AlHg2CuTe4 [No. 31] / EV93 / direction-averaged hole mass mh (harmonic mean) 0.176 m_e / median energy of optical excitations 3.376 eV
SnCu2S3 [No. 164], keeping the Cd2SnS3 lattice / PET-MAD-S 1.6 (machine-learned potential) / Hill-averaged shear modulus GH 15.57 GPa / Young's modulus (Voigt–Reuss–Hill average) 38.35 GPa / c11 98.33 GPa / c12 19.56 GPa / c13 -1.46 GPa / c33 28.93 GPa